Computed values

When the reaction H2(g) + Cl* → H* + HCl(g) (exchange with a surface group; the two bonds swap partners) at a surface Si atom on Cl-covered Si(001)-2×1, strained by +1.5% in its plane (2.44 nm² cell) is calculated with r2SCAN+rVV10, the difference in zero-point energy between the transition state and the adsorbed state is 0.05 eV, the ΔZPE of the transition state relative to the separated reactants is 0.08 eV, the change in the pre-reaction adsorption energy on including ZPE is 0.03 eV and the ZPE(separated products) − ZPE(separated reactants) is 0.08 eV.
We ran r2SCAN+rVV10 on the ligand transfer F* + Al(CH3)3 → CH3* + AlF(CH3)2, which hands CH3 to a top Si atom (originally bonded to 3 O and 1 F) on SiO2(101) (α-cristobalite) with 4.9 F nm⁻² (in-plane supercell area: 1.63 nm2) and found that its ZPVE correction to the activation barrier from the adsorbed state is 0.03 eV, its zero-point correction to the apparent activation barrier, measured from the separated reactants is 0.06 eV, its ZPE contribution to the adsorption energy of the unreacted adsorbed state is 0.04 eV and its ZPVE correction to ΔE_rxn (separated products relative to separated reactants) is 0.04 eV.
When the reaction Si2H6(g) → SiH3* + SiH3* (dissociative adsorption) at the two atoms of one dimer (bare Si and bare Si) on hydrogen-covered Si(001)-(2×1) surface, apart from the reaction site, with one germanium atom directly underneath that site (2.36 nm² simulation cell) is calculated with r2SCAN+rVV10, the difference in zero-point energy between the transition state and the adsorbed state is 0.00 eV, the ΔZPE of the transition state relative to the separated reactants is 0.03 eV, the change in the pre-reaction adsorption energy on including ZPE is 0.03 eV and the zero-point correction to ΔE_rxn, from the separated reactants to the product is 0.04 eV.
When the reaction SiHCl3(g) → SiHCl2* + Cl* (dissociative adsorption) at the two atoms of one dimer (bare Si and bare Si) on otherwise H-covered Si(001)-2×1, with one C atom in the nearest like top site that isn't bonded to the site (2.36 nm² cell) is calculated with r2SCAN+rVV10, the difference in zero-point energy between the transition state and the adsorbed state is -0.01 eV, the ΔZPE of the transition state relative to the separated reactants is 0.00 eV, the change in the pre-reaction adsorption energy on including ZPE is 0.01 eV and the zero-point correction to ΔE_rxn, from the separated reactants to the product is 0.02 eV.
We ran r2SCAN+rVV10 on the etch step (*N)2(*NH)Si(NH2) + H2O(g) → (*N)(*NH)Si(NH2)(OH) + *NH (H2O breaking the Si-N back bond (to *N)) on (0001) surface of β-Si3N4 with 6.0 NH2 nm⁻² and 6.0 NH nm⁻² (in-plane supercell area: 1.50 nm2) (remark: the saddle may be that of another motion) and found that its ZPVE correction to the activation barrier from the adsorbed state is 0.03 eV and its zero-point correction to the apparent activation barrier, measured from the separated reactants is 0.13 eV.